DFT results

CdHgZnTe3 (P3m1), at a (0001) biaxial strain of -2.4%, indices referred to the ordered structure's axes | PBE+D3 | calculated energy gap between occupied and unoccupied states: 0.166 eV
manganese(IV) oxide (P42nm), neutral V_Mn, supercell of 36 atoms | DFT-PBEsol | calculated energy gap between occupied and unoccupied states: 0.000 eV